Q: What does r²SCAN+rVV10 give for orthorhombic Sr2Si(010) on a trigonal BaMg2Bi2(0001) substrate?
A: The work of separation W_sep is 1.13 J/m², the closest atomic contact across the interface is 2.57 Å and the interfacial dipole is -0.46 eV.

Task: estimate the r²SCAN with HSE06 band edges result for the TiN–ZnSe(001) interface (remark: this method failed a lab check: a barrier's change between two contacts on one III–V crystal; this method failed a lab check: a barrier's change between two nitrides or other such compounds on Si or Ge).
Answer: Schottky barrier Φn 1.02 eV and Schottky barrier Φp 1.27 eV

Q: What does r²SCAN+rVV10 give for 2L 3R-MoS2?
A: The perpendicular interlayer spring constant per unit area (k⊥) is 68.2 GPa/nm, the shear stiffness is 24.2 GPa/nm and the z_min(upper-layer nuclei) − z_max(lower-layer nuclei) is 3.106 Å.

Q: What does r²SCAN+rVV10 with HSE06 band edges give for the orthorhombic SrCaGe(001)/rhombohedral Al2O3(0001) heterojunction?
A: The valence band discontinuity ΔEv (positive if higher in SrCaGe) is 6.23 eV and the conduction band discontinuity ΔEc (positive if higher in SrCaGe) is -1.11 eV.

Q: What does r²SCAN+rVV10 give for tetragonal Zr5Te4(100) on a hexagonal BN(0001) substrate (remark: this method failed a lab check: work of separation)?
A: The work of separation W_sep is 0.20 J/m².

Q: What does r²SCAN with HSE06 band edges give for the NbSn2–GaN(0001) interface (remark: this method failed its lab check)?
A: The Schottky barrier Φn is 1.41 eV and the Schottky barrier Φp is 1.74 eV.

Q: What does r²SCAN+rVV10 give for fcc Pt(111) on a ferroelectric orthorhombic ZrO2(110) substrate?
A: The closest atomic contact across the interface is 2.05 Å and the interfacial dipole is 1.65 eV.

Task: estimate the HSE06 with spin–orbit coupling result for the junction between AlAsP (P content 31.25%) and AlGaAs (Al content 75%) on a (001) GaAs substrate.
Answer: conduction band discontinuity ΔEc (positive if higher in Al0.75Ga0.25As) 0.287 eV, valence band discontinuity ΔEv (positive if higher in AlAs0.6875P0.3125) -0.256 eV, calculated band gap of AlAs0.6875P0.3125 1.930 eV and calculated band gap of Al0.75Ga0.25As 1.961 eV

Q: What does r²SCAN+rVV10 with HSE06 band edges give for Fd-3m Si(110) on Pm-3m ScF3(100)?
A: The valence band discontinuity ΔEv (positive if higher in Si) is 6.21 eV and the conduction band discontinuity ΔEc (positive if higher in Si) is -1.47 eV.

Task: estimate the a dielectric-dependent hybrid with spin–orbit coupling result for β-Ga2O3/β-Al1.25In0.25Ga0.5O3 on β-Al1.25In0.5Ga0.25O3(010).
Answer: conduction band discontinuity ΔEc (positive if higher in β-Al1.25In0.25Ga0.5O3) 0.745 eV, calculated band gap of β-Ga2O3 5.001 eV and calculated band gap of β-Al1.25In0.25Ga0.5O3 5.891 eV

Task: estimate the r²SCAN+rVV10 result for F-43m BN(100) on C2/m In2Ge2O7(010).
Answer: work of separation W_sep 2.38 J/m², closest atomic contact across the interface 1.39 Å and interfacial dipole 0.46 eV

Q: What does r²SCAN+rVV10 with HSE06 band edges give for Fd-3m CoAl2O4(100) on R-3m CuCrO2(1-102)?
A: The valence band discontinuity ΔEv (positive if higher in CoAl2O4) is -0.24 eV and the conduction band discontinuity ΔEc (positive if higher in CoAl2O4) is 1.59 eV.

Q: What does r²SCAN+rVV10 give for the 1L ZrNCl/Sn(100) interface?
A: The unrelaxed work of adhesion is 0.288 J/m², the out-of-plane spacing between the 2D layer and the electrode is 3.472 Å, the contact work function is 4.212 eV and the sheet-induced vacuum level shift is 0.527 eV.

Q: What does r²SCAN with hybrid band edges give for amorphous Al0.7Nb0.3O1.8 on Ga2AsSb (remark: a learned potential made the glass; this method failed its lab check)?
A: The ΔEc (Al0.7Nb0.3O1.8 relative to Ga2AsSb) is 1.776 eV and the ΔEv (hole barrier) is 3.812 eV.

Task: estimate the HSE06 with spin–orbit coupling result for the junction between Zn0.625Mg0.375S0.5Se0.5 and GaAs on a (110) GaAs substrate.
Answer: valence band discontinuity ΔEv (positive if higher in Zn0.625Mg0.375S0.5Se0.5) -1.564 eV, calculated band gap of Zn0.625Mg0.375S0.5Se0.5 3.008 eV and calculated band gap of GaAs 1.304 eV

Q: What does r²SCAN+rVV10 with HSE06 band edges give for the Ir(111)–β-NaFeO2-type MgSiN2(100) interface?
A: The Schottky barrier Φn is 3.52 eV.

Q: What does r²SCAN+rVV10 give for tetragonal Rb2HgO2(001) on a cubic MgSe2(100) substrate?
A: The work of separation W_sep is 0.18 J/m², the closest atomic contact across the interface is 3.57 Å and the interfacial dipole is -0.78 eV.

Q: What does DFT (r2SCAN) give for ZrAl3 on 6H-SiC(0001)?
A: The interfacial energy is 1.95 J/m².

Task: estimate the r²SCAN+rVV10 result for Cmcm FeAl6(111) on P-31c Ti6O(10-10).
Answer: work of separation W_sep 3.68 J/m², closest atomic contact across the interface 2.38 Å and contact potential difference (CPD) 1.11 eV

Task: estimate the r²SCAN+rVV10 result for trigonal Ag2F(10-10) on a rock-salt LaBi(100) substrate.
Answer: work of separation W_sep 1.82 J/m², closest atomic contact across the interface 2.23 Å and contact potential difference (CPD) 1.24 eV

Q: What does DFT (r2SCAN) give for the Tm–InAs(100) interface?
A: The interfacial energy is -2.86 J/m².

Q: What does DFT (r2SCAN) give for LaH2 on diamond(001)?
A: The interfacial energy is 3.26 J/m².

Task: estimate the r²SCAN+rVV10 result for cubic CdTe(111)B on a trigonal Mg4Ta2O9(0001) substrate.
Answer: work of separation W_sep 0.92 J/m², closest atomic contact across the interface 2.29 Å and interfacial dipole 0.99 eV

Q: What does r²SCAN with HSE06 band edges give for the Tl3Ir/Al2O3 interface (remark: a learned potential made the glass; doubtful)?
A: The Schottky barrier Φp is 4.654 eV.